DFT results

| Crystal | Case | Method | Remark | Result |
|---|---|---|---|---|
| diamond-cubic Ge | Zn_i, spin-polarized, total moment 1 μB at charge state +1 and 0 μB at charge state 0 | HSE06 | such values missed their lab check | spectral width of the emission at T = 0 K (e⁻ capture, initial q = +1) 0.03 eV; luminescence band width at 0 K for capture of a hole by the defect with charge 0 0.04 eV |
| free pair of neutral oxygen and niobium atoms | lowest-energy state found, with respect to the isolated atoms | scalar-relativistic PBE0 | not checked against measurements | interatomic potential at 1 Å 33.96 eV; interatomic potential at 1.1 Å 16.28 eV; interatomic potential at 1.2 Å 5.722 eV; interatomic potential at 1.3 Å -0.662 eV; interatomic potential at 1.4 Å -4.410 eV |
| reactant-side complex on the gas-phase abstraction pathway from HfI4 + H to HfI3 + HI | total electron spin 1/2 | ωB97M-V//ωB97X-D3(BJ) | not checked against measurements; strong spin-orbit coupling is left out | ΔH(298 K) relative to separated reactants -30.5 kJ/mol |
| dehydrated a-SiO2 surface carrying free OH groups (1.4 per nm²) alongside strained, exposed Si atoms | surface Si atom (bonded to 4 O, and to O of the adsorbate; 1.5 Å below the adsorbate-free surface's top heavy atom) beside intact adsorbed MeCHO, adsorbed at an areal density of 0.69/nm² | r²SCAN+rVV10 | one small patch, and a learned potential made the glass; the surface is metastable, as it has a lower form; at best metastable, as a reacted form is lower | min. Si-O bond distance 1.69 angstrom; Si-O bond length (max) 1.74 angstrom; surface–adsorbate Si–O bond length 1.84 angstrom |
| AlBr2Cl surface species on an Al3Ti(110) slab with aluminum termination | - | RPBE//rev-vdW-DF2 | the same calculation in rev-vdW-DF2 missed its lab check | adsorption energy E_ads (negative = bound) -1.26 eV; energy of formation from Al(s), HBr(g), HCl(g) and H2(g) -4.16 eV |
| the reaction Rh(Me-amd)* + H* → Rh* + HMe-amd* on Si-terminated MnP-type RhSi(011) (axes b < a < c) | HMe-amd: N,N'-dimethylacetamidine, Me-amd: N,N'-dimethylacetamidinate | rev-vdW-DF2 | the saddle is only one stage's, and another may be higher; DFT didn't follow the whole path | length of the breaking Rh-N bond in the transition state 2.18 angstrom; N-H bond length in the transition state (forming bond) 1.50 angstrom; ν‡ (magnitude of the imaginary frequency, fixed slab) 724 cm⁻¹; net QTAIM charge on the adsorbate in the transition state -0.76 e; ΔZPE‡ (forward) -0.06 eV |
| gadolinium-doped wurtzite Al0.75Sc0.25N (12.5% of cation sites) | zero external stress, random alloy modelled by one Al30Sc12Gd6N48 SQS | LDA | the same calculation in r2SCAN+rVV10 missed its lab check | optical dielectric constant normal to the c-axis 5.66; εzz^∞ (z ∥ c) 5.92 |
| Si-Cl hydrolysis (aq., HF-assisted, SiH(SiH3)2-Cl cluster for post-halogen-etch Si) | 1 M etchant, 3 more waters treated explicitly, associative channel | ωB97M-V/SMD//B3LYP-D4 | this method missed its lab check; rough, as its top isn't a saddle | gas-phase ΔEel part of the activation Gibbs energy at 25 °C 11.9 kJ/mol; ΔΔG‡_solv (continuum model, 25 °C) -31.2 kJ/mol; zero-point component ΔE_ZPE of the Gibbs activation energy at 25 °C 4.7 kJ/mol; thermal enthalpy contribution to ΔG‡ at 25 °C 3.3 kJ/mol; entropic contribution (−TΔS‡) to the Gibbs free energy of activation at 25 °C 46.4 kJ/mol |